Calculated properties

1. OsOBr₂ (Immm): r2SCAN+D3(BJ) unit-cell parameter a 3.771 Å, b-axis lattice constant 3.714 Å, cell length c 11.97 Å, density ρ 7.252 g/cm³, mean nearest-neighbour (NN) spacing 2.197 Å, mean Br–neighbor distance (2 nearest neighbors) 2.536 Å
2. ordered Rb₀.₅Na₂.₅As (Immm), Vac_As× center, calculated in a cell of 32 atoms: r2SCAN average outward displacement of the defect's nearest neighbors 0.171 Å, largest atomic shift in the host crystal 0.342 Å
3. Ti4Ru (R-3m), (11-20) surface, 4.4 Å film: HSE06 workfunction 4.22 eV
4. MoRh(110) (P4/mmm), film thickness 5.8 Å: MS0 workfunction 4.49 eV
5. Ca₂RuIrO₆ (C2/m): PBEsol D(E) averaged from about 0.4 eV below to about 0.4 eV above EF 0.605 states/eV per atom, near-EF spin polarization -2.25 %, largest on-site spin moment 0.197 μB
6. Mg₃AuN (Pm-3m), Mgᵢ× center, 40 atoms per supercell, pure elements as reference: PET-OMat-S (machine-learned potential) formation energy E_f 2.78 eV
7. YBiNb2O8 (I-4): PBEsol enthalpy of formation -2.75 eV per atom
8. ScGaAl (Pnma), (010) surface, 8.1 Å film: HSE06 (remark: doubtful: it includes the strain energy of another functional's geometry) surface energy γ 1.43 J/m^2
9. zirconium silicon sulfide (P4/nmm), Sb_Si center, sublattice concentration 1/8: r2SCAN energy of substitution 1.30 eV
10. lead(II) zirconate (Imma), Vac_O× center (site 1 of 2), calculated in a cell of 30 atoms: HSE06 (remark: doubtful: the cells may differ in a second way, such as a distortion that only some of them made, so their differences needn't come from the stated change) calculated largest energy gap near the Fermi level 1.700 eV, calculated energy gap between occupied and unoccupied states 1.408 eV
11. CaIn₅O₈ (F-43m), Pb_In center (4-fold site), sublattice concentration 1/20: LDA (remark: doubtful: it includes the strain energy of another functional's geometry) energy of substitution 0.32 eV
12. Pt₂Al₃ (P-3m1), Ru_Pt center, sublattice concentration 1/18: vdW-DF2 (remark: doubtful: it includes the strain energy of another functional's geometry) energy of substitution 0.93 eV
13. Hf₃BSe₃ (P2₁/m), Vac_Se× center (5-fold site), calculated in a cell of 28 atoms: PBEsol D(E) averaged from about 0.4 eV below to about 0.4 eV above EF 0.329 states/eV per atom
14. D03 Fe3Ga (Fm-3m), Hg substituting for Ga, 1 in 8: LDA energy of substitution 2.24 eV
15. RhNi₄ (I4/m): r2SCAN (remark: doubtful: the average over energy may be far from the value at the Fermi level itself, and can even change the other way) D(E) averaged from about 0.4 eV below to about 0.4 eV above EF 1.076 states/eV per atom
16. ordered Mg₀.₂Zn₀.₈Se₀.₈Te₀.₂(010) (Cm), film thickness 6.1 Å: HSE06 calculated lowest direct band-gap energy E_dir 2.956 eV
17. V₂W₃CN₄ (P3m1), neutral vanadium-on-W antisite defect (site 3 of 3), 40 atoms per supercell, pure elements as reference: HSE06 (remark: doubtful: it includes the strain energy of another functional's geometry) formation energy E_f -2.94 eV
18. Pd₃AgCu₂(10-10) (P-3m1), film thickness 4.7 Å: HSE06 (remark: doubtful: the k-mesh, or the interpolation on it, may be too coarse) workfunction 4.88 eV
19. Y₂PtAl₆Ge₄ (R-3m), Pt_Ge× center (7-fold site), 52 atoms per supercell, pure elements as reference: PBEsol formation energy E_f -1.01 eV
20. HfZr₆N₇ (I4/mmm): optB88-vdW D(E) averaged from about 0.4 eV below to about 0.4 eV above EF 0.328 states/eV per atom
21. CaAu10Ag2 (P-1), Mg substituting for Ag, 1 in 4: PBEsol D(E) averaged from about 0.4 eV below to about 0.4 eV above EF 0.272 states/eV per atom
22. low quartz (silicon(IV) oxide): EV93 calculated largest energy gap near the Fermi level 6.434 eV, calculated energy gap between occupied and unoccupied states 6.434 eV [lab value: band gap 9.0 eV (quartz, approximate)]
23. Cr5BSi3 (P63/mcm), Al substituting for Si, 1 in 12: PBEsol D(E) averaged from about 0.4 eV below to about 0.4 eV above EF 0.968 states/eV per atom, near-EF spin polarization -0.59 %, largest on-site spin moment 0.567 μB
24. SrCu₂O₃ (Cmmm), F_O center (3-fold site), 8.33% F substitution: vdW-DF-cx D(E) averaged from about 0.4 eV below to about 0.4 eV above EF 0.308 states/eV per atom
25. CsSc3Cu2Te6 (C2/m), neutral Cu vacancy, 36-atom cell, from the pure elements: MACE-MPA-0 (machine-learned potential) formation energy E_f 0.21 eV
26. elemental silicon(100) (C2/m), H-passivated thin film, t = 12.0 Å: r2SCAN ionization energy 4.84 eV
27. MgNi₄As₂(001) (P4₂/mnm), film thickness 3.7 Å: r2SCAN surface energy γ 1.41 J/m^2
28. D022 titanium trialuminide: WC D(E) averaged from about 0.4 eV below to about 0.4 eV above EF 0.459 states/eV per atom
29. V₂PdCu (P4/mmm), Va_Cu× center, calculated in a cell of 32 atoms: SCAN+rVV10 D(E) averaged from about 0.4 eV below to about 0.4 eV above EF 0.935 states/eV per atom
30. V₅InB₂ (Immm): AM05 D(E) averaged from about 0.4 eV below to about 0.4 eV above EF 0.652 states/eV per atom
31. LaPd₃S₄ (Pm-3n), Vac_La× center, 32 atoms per supercell, pure elements as reference: SOGGA11 formation energy E_f 6.54 eV
32. In6NAs5 (Cm): B3LYP (remark: doubtful) calculated largest energy gap near the Fermi level 0.287 eV, calculated energy gap between occupied and unoccupied states 0.287 eV